Computed values

With HSE06, we obtain for tetragonal ZnSr<sub>4</sub> (space group No. 139) (biaxially strained by -1.2% in the (100) plane) an average volume per atom of 45.1 Å³/atom.